Calculated properties

HSE06 hybrid DFT predicts that the (101) surface of ScTa4Fe5 (P4/mmm) (8.9 Å film) (remark: doubtful: it includes the strain energy of another functional's geometry) has a surface energy per unit area of 2.57 J m⁻².
optB88-vdW predicts that the (010) surface of Hf2ZrCN2 (Immm) (11.4 Å film) (remark: doubtful: it includes the strain energy of another functional's geometry) has a surface energy per unit area of 1.98 J m⁻².
r2SCAN+SOC predicts that the (11-20) surface of V3Mo2 (R-3m) (8.5 Å film) has a surface energy per unit area of 2.86 J m⁻².
DFT-LDA gives a (101)-oriented surface of MoPt (P4/mmm, no. 123) (9.0 Å film) (remark: doubtful: it includes the strain energy of another functional's geometry) a surface energy per unit area of 2.57 J m⁻².
SevenNet-0 (machine-learned potential) gives a (101)-oriented surface of Ba3In2O4S2 (I4/mmm, no. 139) (12.7 Å film) a surface energy per unit area of 0.59 J m⁻².
GAM gives a (10-11)-oriented surface of YLuO3 (R-3, no. 148) (9.3 Å film) (remark: doubtful: it includes the strain energy of another functional's geometry) a surface energy per unit area of 1.62 J m⁻².
PET-OMAD-S (machine-learned potential) predicts that a (110)-oriented surface of ZrPt5Zn4 (P4/mmm, no. 123) (4.1 Å film) has a surface energy per unit area of 1.59 J m⁻².
MACE-MPA-0 (machine-learned potential) predicts that a (001)-oriented surface of SrSeO4 (P2_1/c, no. 14) (10.4 Å film) has a surface energy per unit area of 0.41 J m⁻².
MACE-MPA-0 (machine-learned potential) gives the (10-10) surface of Mg2Ga (R32) (6.2 Å film) a surface energy per unit area of 0.63 J m⁻².
r2SCAN meta-GGA gives a (100)-oriented surface of KLiZnO2 (C2/m, no. 12) (9.3 Å film) a surface energy per unit area of 0.68 J m⁻².
HSE06 hybrid DFT gives a (100)-oriented surface of TiPd2Sn (I4/mmm, no. 139) (6.4 Å film) (remark: doubtful: it includes the strain energy of another functional's geometry) a surface energy per unit area of 1.62 J m⁻².
mBEEF gives a (010)-oriented surface of Ga2AlNAs2 (Cm, no. 8) (5.6 Å film) (remark: doubtful: it includes the strain energy of another functional's geometry) a surface energy per unit area of 0.71 J m⁻².
PET-OMAD-S (machine-learned potential) gives a (11-20)-oriented surface of RuPt2Au (R-3m, no. 166) (5.5 Å film) a surface energy per unit area of 2.10 J m⁻².
DFT-LDA predicts that the (100) surface of CoPdP (P4/nmm) (8.9 Å film) (remark: doubtful: it includes the strain energy of another functional's geometry) has a surface energy per unit area of 2.06 J m⁻².
SevenNet-0+D3(BJ) (machine-learned potential) predicts that the (110) surface of CuBO2 (I-42d) (6.1 Å film) has a surface energy per unit area of 0.73 J m⁻².
DFT (PBEsol) predicts that a (100)-oriented surface of Cs2RbMnO4 (Imm2, no. 44) (6.3 Å film) has a surface energy per unit area of 0.29 J m⁻².
LDA+U gives a (100)-oriented surface of SrTiO3 (P2_1/m, no. 11) (16.1 Å film) (remark: doubtful: it includes the strain energy of another functional's geometry) a surface energy per unit area of 1.11 J m⁻².
r2SCAN meta-GGA gives a (010)-oriented surface of Ag2SnSe3 (Fdd2, no. 43) (12.8 Å film) (remark: doubtful: it includes the strain energy of another functional's geometry) a surface energy per unit area of 0.32 J m⁻².
HSE06 hybrid DFT predicts that a (0001)-oriented surface of MgGa2 (P6_3/mmc, no. 194) (13.6 Å film) (remark: doubtful: it includes the strain energy of another functional's geometry) has a surface energy per unit area of 1.37 J m⁻².
BEEF-vdW predicts that a (110)-oriented surface of Ca2PtPd (Fm-3m, no. 225) (9.7 Å film) (remark: doubtful: it includes the strain energy of another functional's geometry) has a surface energy per unit area of 0.78 J m⁻².
PET-OMat-S (machine-learned potential) gives a (101)-oriented surface of Ti3Pd2 (P4/mmm, no. 123) (11.2 Å film) a surface energy per unit area of 1.82 J m⁻².
HSE06 hybrid DFT predicts that a (110)-oriented surface of ScZrN2 (P4/mmm, no. 123) (11.3 Å film) (remark: doubtful: it includes the strain energy of another functional's geometry) has a surface energy per unit area of 1.56 J m⁻².
r2SCAN+SOC predicts that a (100)-oriented surface of YScTe (P4/nmm, no. 129) (8.4 Å film) (remark: doubtful: it includes the strain energy of another functional's geometry) has a surface energy per unit area of 0.91 J m⁻².
PET-OMat-S (machine-learned potential) predicts that a (110)-oriented surface of Sc4NiCu3 (P4/mmm, no. 123) (9.0 Å film) has a surface energy per unit area of 1.11 J m⁻².
HSE06 hybrid DFT predicts that the (010) surface of Cd2HgSSe2 (Cmc21) (7.4 Å film) has a surface energy per unit area of 0.23 J m⁻².
r2SCAN+SOC predicts that a (101)-oriented surface of AgCu5Zn4 (P4/mmm, no. 123) (11.4 Å film) (remark: doubtful: it includes the strain energy of another functional's geometry) has a surface energy per unit area of 1.53 J m⁻².
DFT (PBEsol) predicts that a (100)-oriented surface of MoAs2 (Cmc2_1, no. 36) (9.7 Å film) has a surface energy per unit area of 2.00 J m⁻².
LDA (VWN) predicts that a (10-10)-oriented surface of MgGdAg (P-62m, no. 189) (13.2 Å film) (remark: not the ground state; doubtful: it includes the strain energy of another functional's geometry) has a surface energy per unit area of 1.23 J m⁻².
r2SCAN meta-GGA predicts that the (110) surface of Heusler YCu2In (Fm-3m) (9.2 Å film) (remark: doubtful: the cells may differ in a second way, such as a distortion that only some of them made, so their differences needn't come from the stated change) has a surface energy per unit area of 1.29 J m⁻².
DFT (PBEsol) predicts that a (010)-oriented surface of Sc6SiSe3S2 (C2/m, no. 12) (5.6 Å film) has a surface energy per unit area of 1.09 J m⁻².
r2SCAN meta-GGA gives a (10-10)-oriented surface of Y3NiCu2Al3 (P-62m, no. 189) (18.0 Å film) a surface energy per unit area of 1.49 J m⁻².
HSE06 hybrid DFT predicts that a (001)-oriented surface of Pd2AsTe (P2_1/c, no. 14) (8.6 Å film) (remark: doubtful: it includes the strain energy of another functional's geometry) has a surface energy per unit area of 0.67 J m⁻².